LaIrZn11 in C2/m, #12 by DFT-r2SCAN → nearest neighbours (Ir–Zn) 2.54 Å, nearest neighbours (Zn–Zn) 2.54 Å, nearest neighbours (La–Zn) 3.20 Å
Au2CuGa in Amm2, #38 by DFT-r2SCAN → nearest neighbours (Cu–Ga) 2.51 Å, nearest neighbours (Au–Ga) 2.71 Å
m = 7 monophosphate tungsten bronze W7O17(PO4)2 by r2SCAN+U → nearest neighbours (P–O) 1.52 Å, nearest neighbours (W–O) 1.81 Å
Ba3P2S8 (barium tetrathiophosphate) in P21/c, #14 by r2SCAN+rVV10 → nearest neighbours (P–S) 2.03 Å, nearest neighbours (Ba–S) 3.16 Å
PbGe3Br8 in R-3m, #166 by r2SCAN+rVV10 → nearest neighbours (Ge–Br) 2.82 Å, nearest neighbours (Pb–Br) 3.00 Å
KNaLaBiO5 in P4/nmm, #129 by DFT-r2SCAN → nearest neighbours (Bi–O) 1.99 Å, nearest neighbours (Na–O) 2.22 Å, nearest neighbours (La–O) 2.55 Å, nearest neighbours (K–O) 2.96 Å
TlSrF5 in C2/c, #15 by DFT-r2SCAN → nearest neighbours (Tl–F) 2.09 Å, nearest neighbours (Sr–F) 2.38 Å
Y5RhS4 in I4/mmm, #139 by DFT-r2SCAN → nearest neighbours (Y–Rh) 2.76 Å, nearest neighbours (Y–S) 2.78 Å